Calculated properties

- amorphous indium gallium zinc oxide with an atomic ratio of In:Ga:Zn = 3:1:2, O atom (neighbours Ga at 1.89 Å (which has 4 O), Zn at 2.06 Å (6 O), Ga at 2.12 Å (5 O), In at 2.14 Å (5 O)), quenched, defect-free, sample ID 6, 1 eV broadening applied, energy calibrant: measured ZnO peak: r2SCAN with a full core hole (remark: such values missed their lab check; a learned potential made the glass) rising-edge energy at 0.25 Mb in the O K-edge absorption spectrum 532.28 eV, O K-edge XAS centroid (528–548 eV) 538.75 eV, X-ray absorption peak energy Ep (O K edge, 1st of 3 peaks) 535.3 eV, E_peak (O K-edge XAS, 2nd of 3 peaks) 537.7 eV, energy of the 3rd of 3 peaks in the O K-edge XAS spectrum 546.0 eV
- α-AlF3(11-20) surface, reaction Al* + 3 F* + 2 SiI4(g) → Al vacancy + AlFI2(g) + 2 SiFI3(g) at a top Al atom (originally bonded to 5 F), 1.39 nm² surface cell: HSE06-D3(BJ)//r2SCAN+rVV10 (remark: r2SCAN+rVV10 missed its lab check on which materials etch) ΔE_overall per atom removed 3.57 eV
- bare GaSb(110), reaction Zn(C2H5)2(g) → ZnC2H5* + C2H5* (dissociative adsorption; ZnC2H5 goes to the Sb atom and C2H5 to the Ga atom) at two bonded surface atoms (bare Ga and bare Sb), 1.58 nm² surface cell: HSE06-D3(BJ)//r2SCAN+rVV10 (remark: not checked against measurements) adsorption energy before reaction, E(adsorbed) − E(separated) -1.03 eV, ΔE_rxn from the separated reactants to the product -1.63 eV
- wurtzite BeO (P63mc), F on O's site, net spin 1 μB at charge -2 and 0 μB at charge -3, in a metastable form at charge -3: HISS + one-dimensional multiphonon theory with HSE06 coupling (remark: one charge is never the lowest (negative U); the repulsion is overstated; such values missed their lab check badly, and real capture can be far faster) direct multiphonon electron capture cross-section at room temperature, charge state -2 1.7e-22 cm²
- amorphous In-Ga-Zn oxide (In:Ga:Zn = 2:1:1), In atom (bonded to 5 O; to 6 O without the defect; 2.35 Å from the defect) at an O vacancy (charge 0; the missing O was bonded to 2 In, 1 Ga and 1 Zn; nearest metals Ga at 2.2 Å, Zn at 2.2 Å, In at 2.3 Å, In at 2.6 Å and In at 3.0 Å): r²SCAN (remark: not checked against measurements; a learned potential made the glass; includes a lasting rearrangement of the glass; with the core hole its sign may differ) initial-state In 1s core-level binding energy shift relative to the In average in the defect-free film 0.15 eV, initial-state contribution to the In 1s binding energy shift, referenced to the same atom with no defect present 0.42 eV
- hexagonal boron nitride, silicon–vacancy defect pair (Si_{B}–V_{N}), at the measured lattice, charge -1, spin 1/2, about C2 symmetry, nucleus: B with 3 N at 1.40 to 1.44 Å, 4.13 Å from the atom with the most spin, mean of 2 alike: PBEsol on HSE06 geometries isotropic component of the boron-11 hyperfine interaction 4.09 MHz, A_dip(¹¹B) (A∥ = A_iso + 2A_dip) 0.98 MHz, boron-11 quadrupole coupling constant (QCC) 3.50 MHz, net unpaired spin inside the atomic Voronoi polyhedron 0.008 electrons
- gas-phase dissociation LaCp2H⁻ → LaCp2⁻ + H: ωB97M-V//ωB97X-D3(BJ) (remark: not checked against measurements; a ground state's spin is unsure; spin-contaminated) 0 K dissociation energy 3.02 eV
- In5 cluster on Ag(111), no reaction with the surface: GGA-PBEsol (remark: the same calculation in r2SCAN+rVV10 missed its lab check; a larger cell may hold a lower, longer shape) energy of the heaped or upright form relative to the flat-lying form 0.56 eV
- C atom in an interstitial position near the boundary between nitrided SiO2 and 4H-SiC polar faces, 0.6 Å into the amorphous SiO2 from interface 2, the C face, (000-1), of 4H-SiC against nitrided SiO2, bonded to 1 C + 3 Si at charge +2, bonded to 1 C + 2 Si at charge -4: r²SCAN (remark: one site in one model; one charge is only metastable; includes a wider rearrangement of the stack; its depth differs with its charge; the same calculation in HSE06 missed its lab check) ε(+2/0) − E_VBM, 4H-SiC -0.07 eV, ε(+1/0) − E_VBM, 4H-SiC -0.03 eV
- lone Ca adatom on a suspended 1H-MoS2 sheet, one layer thick, where the three S columns around one ring are vacant: rev-vdW-DF2 on r2SCAN+rVV10 geometries (remark: the same calculation in r2SCAN+rVV10 missed its lab check; a lower state that displaces an atom of the sheet isn't counted) E_sheet + E_free atom − E_sheet+atom at the most stable site 4.51 eV, energy of the lowest-energy site referenced to the adatom on the pristine sheet -3.16 eV
- V_O at the 180° (010) DW in polar o-phase HfO2 (Pca2_1), with the tetragonal pattern reversed and the polar layers in register, which is locally Pbca, at -2% biaxial strain across the polar axis, charge +2, defect at (0.25, 0.75, 0.25) of the non-polar parent's cell, 3-fold O site, one defect per 52 Å² of wall: HSE06 on r2SCAN+rVV10 geometries (remark: not checked against measurements; uncorrected for its images' field, which can attract the wall) defect–domain-wall binding energy (positive = attractive) -0.003 eV, absolute value of the defect energy difference between the two domains 0.002 eV
- polar o-Hf0.5Zr0.5O2 co-doped on the cation sublattice with La (6.25%) and Ta (6.25%), (001)-oriented film at 0% epitaxial strain, biaxial, one Hf14Zr14La2Ta2O64 special quasirandom structure, uniform switching through the Pbcm phase, oxygen ions passing through the cation planes: HSE06 on r2SCAN+rVV10 geometries calculated energy band gap (at the transition state) 5.17 eV
- gas-phase protolysis Nb((CH3)3CN)(N(CH3)2)3 + N2H4 → Nb((CH3)3CN)(N(CH3)2)2(NH2NH) + HN(CH3)2: ωB97M-V//ωB97X-D3(BJ) (remark: this method missed its lab check on activation energies) enthalpy of activation at 298 K (singlet pathway, from separated reactants) 8.1 kJ mol⁻¹
- the reaction Co(CO)3(NO)* → Co(CO)2(NO)* + CO* on Si-terminated CoSi2(111) precovered with 5.4 Co per nm², 1.12 nm² cell: harmonic transition-state theory on r2SCAN+rVV10//rev-vdW-DF2 (remark: the same calculation in rev-vdW-DF2 missed its lab check on clean surfaces' barriers; may include the slab's own magnetism; no saddle was found on the path; may be too fast, as any rise to the separated fragments isn't counted) log10 of the reaction probability per incident gas molecule at 300 °C 0.0
- amorphous In-Ga-Zn oxide (In:Ga:Zn = 4:1:1), O atom (bonded to 1 In and 2 Zn; 3.02 Å from the defect) at interstitial H (charge +1; as a hydroxyl; nearest metals Ga at 2.3 Å, Ga at 2.6 Å, In at 2.7 Å, Zn at 3.2 Å and In at 3.2 Å): HSE06 on r2SCAN geometries (remark: such values missed their lab check; a learned potential made the glass) NQCC C_Q for ¹⁷O 5.33 MHz
- orthorhombic (oIII, Pca2_1) HfO2 with 3.12% of its oxygen sites left vacant without charge compensation, (111) film, 0% biaxial strain, Hf32O62 supercell, uniform polarization reversal via the tetragonal phase: HSE06 on r2SCAN+rVV10 geometries (remark: not checked against measurements) polarization reversal barrier 76.0 meV per formula unit
- 2×2 adatom structure of clean Ge(111), reaction AlCl3(g) → AlCl2* + Cl* (dissociative adsorption; AlCl2 goes to the Ge rest atom and Cl to the Ge adatom) at an adatom and the nearest rest atom (bare Ge and bare Ge), 1.66 nm² surface cell: transition-state theory on r2SCAN+rVV10 (remark: this method missed its lab check on barriers; the saddle may be that of another motion) log10 k (s⁻¹) for barrier crossing from the adsorbed state, 300 °C 4.7, log10 k (s⁻¹) for barrier crossing from the adsorbed state, 400 °C 5.9, log10 k (s⁻¹) for barrier crossing from the adsorbed state, 500 °C 6.7
- reactant complex of the gas-phase ligand exchange AlHCl2 + AlH3 → AlH2Cl + AlH2Cl, S = 0: ωB97X-D3(BJ) entropy relative to the separated reactants at 298 K and 1 bar -149.2 J/(mol K), Al–Al distance (additional bond between the reactants) 2.56 Å, Mayer bond index of the additional Al–Al bond between the reactant fragments 0.40, H–Al bond length (additional bond between the reactants) 1.75 Å, H-Al Mayer bond order (extra bond between the reactants) 0.45, sum of Hirshfeld atomic charges Σq over the fragment from reactant 1 -0.05 e
- a-LaAlO3, reaction Al-O + CH3OH → Al-OCH3 + H-O of one molecule with one Al-O bond, attack on Al in one AlO4 unit, breaking a representative 1.81 Å bond to O with 2 Al and 2 La neighbors at 94°, 97° and 158° to that bond: rev-vdW-DF2 on r2SCAN+rVV10 geometries (remark: the same calculation in r2SCAN+rVV10 missed its lab check on reaction energies; a learned potential made the glass; other bonds change too; the search is unsure in glasses with a metal; the attacked bond doesn't fully break) energy of reaction from the separated gas molecule and glass, negative when energetically favored 2.15 eV
- zinc-blende ZnTe, tellurium-site fluorine, q = +1, F relaxed off-site, no electron–phonon scattering, defect density 1e20 cm⁻³: HSE06 (partly with r2SCAN force constants) + T-matrix and Boltzmann transport (remark: the same calculation in r2SCAN missed its lab check on dopants that give free carriers; the defect's scattering is probably a little low) 200 K lattice thermal conductivity 8.67 W/(m K), 400 K lattice thermal conductivity 5.63 W/(m K), 600 K lattice thermal conductivity 4.17 W/(m K)
- reaction Sc(Me-amd)Cp2* → Sc(cyclo[CCHCHCHCH])(Me-amd)(Cp)* + H* on Sc/Si-terminated ScSi(010) (axes c < a < b), Me-amd: N,N'-dimethylacetamidinate: optB88-vdW//rev-vdW-DF2 (remark: the same calculation in rev-vdW-DF2 missed its lab check) transition-state level on the energy profile, with the gas-phase reactant as zero -1.85 eV
- COOH on MeCp-covered Ir(211) (MeCp coverage 1.6 nm⁻²), surface cell area 1.82 nm²: r2SCAN+rVV10//rev-vdW-DF2 (remark: the same calculation in rev-vdW-DF2 missed its lab check on clean surfaces) E_f [H2O(g)/CH4(g)/H2(g) reference] 0.64 eV
- SiF4 adsorbed on bare β-Si3N4(0001), coverage 0.67 per nm², reacted: split into SiF3 (on N and Si) and F (on Si), 1 Si-F bond opened: HSE06-D3//r2SCAN+rVV10 (remark: not checked against measurements; the surface is metastable, as it has a lower form; other products may be lower) reactive chemisorption energy, gas-phase reference (negative = exothermic) -4.10 eV
- Si(100)-(2×1)-H with singly H-terminated dimer atoms, reaction Si-H* + VCl4 → Si-VCl3* + HCl (ligand exchange on a hydrogen-ended surface), 1.18 nm² surface cell: transition-state theory on rev-vdW-DF2//r2SCAN+rVV10 (remark: not checked against measurements) log10 of the number of barrier crossings per second per free site from the gas at 1 Torr, 100 °C -9.6, log10 of the number of barrier crossings per second per free site from the gas at 1 Torr, 200 °C -7.4, log10 of the number of barrier crossings per second per free site from the gas at 1 Torr, 300 °C -5.8, log10 of the number of barrier crossings per second per free site from the gas at 1 Torr, 400 °C -4.7, log10 k (s⁻¹) for barrier crossing from the adsorbed state, 100 °C -2.6, log10 k (s⁻¹) for barrier crossing from the adsorbed state, 200 °C 0.5